First-principles data

At the revTPSS level, W2IrNi in Pmmm (on the lattice of W2CoNi) shows a density of states within about 0.2 eV of the Fermi level of 0.639 states/eV per atom and a mean Fermi velocity of 4.138 10⁵ m/s. According to r2SCAN meta-GGA, rhombohedral Sn2Cu3Pd3 in R-3m (at 8 GPa) has a lattice constant a of 4.306 Å, a lattice constant c of 21.48 Å, a density of 10.80 g/cm³, a mean distance to the nearest neighbour of 2.606 Å, a shortest distance from Pd to its first shell of neighbours of 2.617 Å and a longest distance from Pd to its first shell of neighbours of 3.055 Å. At the MACE-MPA-0+D3(BJ) (machine-learned potential) level, monoclinic AlScCu2O4 in C2/m shows a volume of 11.4 Å³ per atom. According to PET-MAD-S 1.6 (machine-learned potential), tetragonal In2NP in P-4m2 has a shear modulus (Hill average) of 36.17 GPa, a Young's modulus (Hill average) of 95.86 GPa, an elastic constant C11 of 159.4 GPa, an elastic constant C12 of 43.29 GPa, an elastic constant C13 of 75.48 GPa and an elastic constant C33 of 116.9 GPa.